DFT results

Formula, System, Functional, Remark, ¹⁷O quadrupole coupling C_Q (eQV_zz/h) [MHz]
amorphous InGaZnO4 (cooled at 270 K/ps), "O atom (bonded to 1 Ga and 3 Zn at 1.88 to 2.11 Å), defect-free, quenched sample 8", HSE06 on r²SCAN geometries, such values missed their lab check; a learned potential made the glass, -1.70